{"compound": "rutile-structured TiO2 with 2 gallium substituted for titanium and 2 interstitially incorporated lithium per 8 formula units", "system": "most stable ordering identified (C2), optimized at zero stress, undistorted rutile axes labeled so that a ≤ b", "method": "PBEsol on r2SCAN+rVV10 geometries", "remark": "not checked against measurements; functionals give different forms of the rutile cell", "mean Born effective charge of Ti along a [e]": 4.84, "mean Born effective charge of Ti along b [e]": 4.81, "mean Born effective charge of Ti along c [e]": 6.60, "mean Born effective charge of Ga along a [e]": 3.40, "mean Born effective charge of Ga along b [e]": 3.19, "mean Born effective charge of Ga along c [e]": 4.05}
{"compound": "reaction Ti(CH3CH(CH3)O)4(NH3)* → Ti(CH3CH(CH3)O)4(NH2)* + H* on N/Ti-terminated TiN(100)", "method": "rev-vdW-DF2", "remark": "this method missed its lab check; the barrier may be too low, as DFT didn't follow the whole path", "activation barrier from the adsorbed reactant [eV]": 2.44}
{"compound": "gaseous Ga(NEt2)2", "system": "name: bis(diethylamido)gallium", "method": "PBE0-D3(BJ)//ωB97X-D3(BJ)", "remark": "not checked against measurements", "vertical ionization energy [eV]": 6.61, "adiabatic ionization energy [eV]": 5.59, "vertical electron affinity [eV]": 0.84, "adiabatic electron affinity [eV]": 1.50, "anion vertical detachment energy [eV]": 1.79}
{"compound": "wurtzite GaN containing 8.33 at.% scandium relative to total cations", "system": "(0001) film, +1% biaxial strain, one Ga44Sc4N48 SQS, lowest-barrier unconstrained switching path found, 48 f.u.", "method": "DFT (PBEsol)", "remark": "not checked against measurements", "switching barrier [meV per formula unit]": 100.6}
{"compound": "AlF3 adsorbed on the (100) facet of RuAl with Al as the terminating layer", "method": "RPBE//rev-vdW-DF2", "remark": "the same calculation in rev-vdW-DF2 missed its lab check on binding energies", "harmonic free energy of adsorption at 10 Pa (200 °C) [eV]": -0.82, "harmonic free energy of adsorption at 10 Pa (300 °C) [eV]": -0.56, "harmonic free energy of adsorption at 10 Pa (400 °C) [eV]": -0.30}
{"compound": "In-Ga-O in the amorphous phase (In:Ga at. ratio 1:2)", "system": "O atom (bonded to 2 In and 2 Ga at 2.00 to 2.20 Å), non-defective cell, melt-quench realization 1", "method": "DFT (r2SCAN)", "remark": "such values missed their lab check; a learned potential made the glass", "quadrupole coupling C_Q of ¹⁷O [MHz]": -1.79, "field-gradient asymmetry η": 0.67}
{"compound": "an O vacancy holding one H in amorphous In-Ga-Zn oxide (In:Ga:Zn = 5:1:3)", "system": "mean over sites", "method": "DD-PBE0", "remark": "a learned potential made the glass; not checked against measurements; leaves out levels buried in the valence band, so may be too shallow; some of its traps are shallow in r2SCAN, and may ionise in a larger cell", "filled Kohn-Sham defect level relative to the conduction band minimum (charge -1) [eV]": -1.39}
{"compound": "V_O defect in the interface region of a-La2O3 on a-SiO2", "system": "1.8 Å into the amorphous La2O3 from interface 1, total charge 0, reaction: the O vacancy + H2 → 2 H on its cations", "method": "hybrid DFT (HSE06)", "remark": "one path at one site in one model; a lower spin state wasn't relaxed; not checked against measurements", "energy of the transition state relative to the neutral site alone and H2 in the gas [eV]": 0.56}
{"compound": "α-cristobalite SiO2(101) with 4.9 single silanols per nm²", "system": "reaction O-SiMe3* + NH2 → O-SiMe2(CH2)* + NH3 (hydrogen abstraction by a radical; following O-H* + SiMe3(NMe2) → O-SiMe3* + HNMe2; the grafted Si is bonded to one O of the surface), 1.63 nm² cell", "method": "r2SCAN+rVV10", "Bader charge of the reacting C atom at the transition state [e]": -0.88, "Bader charge of the reacting H atom at the transition state [e]": 0.25, "Bader charge of the reacting N atom at the transition state [e]": -0.85}
{"compound": "amorphous InGaZnO4 of low density (5.53 g/cm³)", "system": "O atom (bonded to 1 In, 1 Ga and 1 Zn; to 2 In and 1 Ga without the defect; 2.86 Å from the defect) at an O vacancy holding one H (charge -1; as H on metal; the missing O was bonded to 1 In, 1 Ga and 1 Zn; nearest metals Ga at 1.8 Å, Zn at 1.9 Å, In at 2.6 Å, Ga at 2.8 Å and Ga at 3.4 Å)", "method": "HSE06 on r2SCAN geometries", "remark": "such values missed their lab check; a learned potential made the glass; metals trap two of the electrons, and in HSE06 such forms are almost never as stable as charge +1", "quadrupole coupling C_Q of ¹⁷O [MHz]": 3.84}
{"compound": "gaseous MoF5Cl⁺", "system": "doublet, cation of: chloropentafluoromolybdenum", "method": "ωB97X-D3(BJ)", "Hirshfeld charge on the Mo atom [e]": 1.23, "least positive Hirshfeld charge on one F atom [e]": -0.11, "most positive Hirshfeld charge on one F atom [e]": -0.06, "Hirshfeld charge on the Cl atom [e]": 0.29, "Hirshfeld spin population on the Mo atom": 0.01, "lowest Hirshfeld spin population on one F atom": 0.00}
{"compound": "layered hexagonal GaN doped with 8.33 cat% Lu, held flat", "system": "ε_xx = ε_yy = +2% referred to the wurtzite phase's (0001) plane, one SQS realization, Ga44Lu4N48", "method": "DFT (LDA)", "remark": "the same calculation in HSE06 missed its lab check", "calculated band gap (counting any defect levels) [eV]": 1.76}
{"compound": "MoSi2", "space_group": "I4/mmm", "system": "free-standing 1.65 nm diameter [110] nanowire, 72 atoms per repeat, as Mo24Si48", "method": "PBEsol on rescaled r2SCAN geometries", "density of states at the Fermi level [states/(eV atom)]": 0.429}
{"compound": "thermal ALD of Ru on Ru(10-15) from Ru(acac)2(CO)2, then Si2H6", "system": "doses: 10 Pa for 2 s then 100 Pa for 10 s, with 5 s purges, acac: acetylacetonate", "method": "a mean-field microkinetic model on optB88-vdW//rev-vdW-DF2 (worse than guessing on published processes)", "remark": "this model missed its lab check; every site acts as a step edge in the model; the precursor already loosens a ligand as it lands; the model has no sink for the precursor's carbon, so any that stays limits growth; saturation is unsure, as dense layers rebuild the surface; no growth of Ru, with solid SiC favoured; that may be false, as this functional puts deposition too far uphill; not yet steady", "net Ru growth per cycle (100 °C) [atoms/nm²]": 0.00}
{"compound": "adsorbate layer of NH on NiSi2(111) with Si termination", "system": "lateral cell area: 1.15 nm²", "method": "rev-vdW-DF2", "remark": "not checked against measurements; the surface itself rearranges; at best metastable in rev-vdW-DF2; lies above a mixture of thinner and denser layers in rev-vdW-DF2", "mean formation energy per adsorbate (11.3 per nm², against NH3(g) and H2(g)) [eV]": 0.20}
{"compound": "the gas-phase dissociation TiCl3(NC4H8) → TiCl2(NC4H8) + Cl", "system": "ligand: pyrrolidino", "method": "r2SCAN-D4//ωB97X-D3(BJ)", "remark": "not checked against measurements", "bond dissociation energy at 0 K [eV]": 4.43}